{"compound": "Ti4GeSi7", "space_group": "P-1, #2", "system": "neutral titanium vacancy (V_Ti), Wyckoff 2i, x = 0.0, y = 0.29, z = 0.45, titanium-rich growth", "method": "r²SCAN", "unrelaxed defect formation energy [eV]": 3.21, "total moment difference (final − initial) [μB]": 0.0}
{"compound": "FeNbO4", "space_group": "C2/m, #12", "system": "neutral iron vacancy (V_Fe), iron chemical potential at its upper limit", "method": "r2SCAN+U", "defect formation energy [eV]": 8.45}
{"compound": "zircon-type LuVO4", "space_group": "I41/amd", "system": "(110) surface, ending in 2 O over LuV, from the bulk band edges", "method": "r²SCAN", "EA [eV]": 5.00}
{"compound": "BaAg", "space_group": "Pnma, #62", "system": "(001) slab, top layer Ag, then Ba", "method": "r²SCAN", "Δz of surface Ag (positive away from the slab center) [Å]": -0.38}
{"compound": "Mg3N2", "space_group": "Ia-3, #206", "system": "magnesium vacancy (V_Mg)", "method": "r2SCAN with HSE06 band edges", "zero-phonon line (ZPL) for electron capture at q = -1 [eV]": 1.09, "structural relaxation energy after a defect of charge -1 captures an electron [eV]": 0.54, "⟨ħω⟩ (e⁻ capture, initial q = -1) [meV]": 65, "lower bound on the Huang–Rhys factor S for electron capture in charge state -1": 8.4, "classical electron capture barrier for charge state -1 [eV]": 0.14, "emission peak energy for radiative electron capture in charge state -1 [eV]": 0.55}
{"compound": "Cu", "method": "r²SCAN", "ΔHf [eV/atom]": 0.00}
{"compound": "SrPtIn6", "space_group": "P4/mmm, #123", "method": "r²SCAN", "smallest indium–indium separation d_min [Å]": 2.76, "nearest-neighbour bond length d(Pt–In) [Å]": 2.80, "nearest-neighbour bond length d(Sr–In) [Å]": 3.60}
{"compound": "La2MgNiO6", "space_group": "R-3, #148", "system": "calcium dopant on a lanthanum site (Ca_La)", "method": "r2SCAN with HSE06 band edges", "spectral width of the emission at T = 300 K (e⁻ capture, initial q = 0) [eV]": 0.46}
{"compound": "TiGeSb", "space_group": "P4/nmm, #129", "system": "(100) slab, top layer a half-occupied layer of TiGeSb, then TiGeSb", "method": "r²SCAN", "Δz of surface Ti (positive away from the slab center) [Å]": -0.18, "Δz of surface Sb (positive away from the slab center) [Å]": 0.06, "Δz of surface Ge (positive away from the slab center) [Å]": 0.01}
{"compound": "Sr2ZnS3", "space_group": "Pnma, #62", "system": "zinc on the sulfur site (Zn_S), Wyckoff 4c, x = 0.01, y = 0.25, z = 0.4, in the chemical potential limit that most favors the defect", "method": "r2SCAN with HSE06 band edges", "formation energy for EF in the middle of the band gap [eV]": 2.23}
{"compound": "Cu2Al2TeS3", "space_group": "C2, #5", "system": "magnesium dopant on an aluminum site (Mg_Al), growth conditions giving the lowest defect formation energy", "method": "r2SCAN with HSE06 band edges", "formation energy for EF in the middle of the band gap [eV]": 0.44}
{"compound": "RuSi4P4", "space_group": "P1, #1", "system": "(101) slab, top layer a half-occupied layer of P, then Si, from the bulk band edges", "method": "r²SCAN", "valence band maximum below the vacuum level [eV]": 5.10}
{"compound": "Ba4Zr3O10", "space_group": "I4/mmm, #139", "system": "(100) slab, top layer Ba4Zr3O10, then Ba4Zr3O10, from the bulk band edges", "method": "HSE06", "valence band maximum below the vacuum level [eV]": 5.26}
{"compound": "stannite Cu2CdGeTe4", "system": "(110) slab, top layer Te, then 2 Cu and, on the other side, top layer CdGeTe2, then Te", "method": "r2SCAN+rVV10", "mean specific surface energy [J/m^2]": 0.53, "average of the principal surface stresses (mean of both faces, tension positive) [N/m]": 0.6}
{"compound": "DyPtSb", "space_group": "F-43m", "system": "(100) surface, ending in half a plane of Pt over DySb", "method": "r²SCAN", "surface energy σ [J/m^2]": 1.22}
{"compound": "K3LiSi4", "space_group": "Pnma", "system": "(001) surface, ending in 2 K over KSi, from the bulk band edges", "method": "r²SCAN", "EA [eV]": 0.57}